Computed values

AgPb2SbSe4 in Cmmm was studied in r2SCAN+rVV10, where its magnetic moment equals 0.00 μB/atom.
Within r2SCAN+rVV10, LiSr₂AuP₂ in Pmma, no. 51 is found to have a volume of 22.3 Å³/atom.
Mn₆CoAl₃ in R3̄m, no. 166 was studied in DFT-r2SCAN, where its largest atomic moment equals 3.59 μB, its magnetisation equals 0.48 T and its size of the spin polarisation at Fermi level equals 30 %.
Within r2SCAN+rVV10, Na₂Zn(SeO₄)₂·2H₂O in P1̄, no. 2 is found to have a formation energy of -1.27 eV/atom.
Pd2ZrGa in Fm-3m was studied in DFT-r2SCAN, where its volume equals 16.5 Å³/atom.
cotunnite-type plumbous bromide was studied in optB86b-vdW, where its density equals 6.69 g/cm³ and its energy above competing phases equals -345 meV/atom. When PbBr2 (Pnma) is measured, the density is 6.69 g/cm³ (orthorhombic, 298 K).
LiMgNi₂O₄ in Imma, no. 74 was studied in DFT-PBE, where its magnetic moment equals 0.38 μB/atom.
V2OF5 in P4cc (transition: Curie) was studied in r2SCAN+rVV10 fit to orders, where its Curie-Weiss temperature by the fit to orders equals 123 K.
Within DFT-r2SCAN, CsCo₂AsTe in I4mm, no. 107 is found to have a density of 5.90 g/cm³, an energy above competing phases of 186 meV/atom, a cohesive energy of 3.38 eV/atom and a states at Fermi level of 0.13 per eV per atom.
Within DD-RSH-CAM with spin-orbit coupling, Ba3HgCd5P6 in P31m is found to have a theoretical excess of the least direct gap over the band gap by DD-RSH-CAM of 0.00 eV.
Sr₃AsCl₃ in Pm3̄m, no. 221 was studied in DFT-PBE, where its volume equals 32.7 Å³/atom.
HfOsIrSn in F4̄3m, no. 216 was studied in DFT-PBE, where its magnetic moment equals 0.19 μB/atom.
Within r2SCAN+U, Mn₂MoO₅ in I4₁/amd, no. 141 is found to have a volume of 14.2 Å³/atom.
Within DFT-PBE, TaPtSi in Pnma, no. 62 is found to have a volume of 15.4 Å³/atom.
Within r2SCAN+rVV10, K5TlS3 in Imm2 is found to have a volume of 32.9 Å³/atom.
Within DFT-r2SCAN, ScMgNiAl in C2/m is found to have a formation energy of -0.41 eV/atom.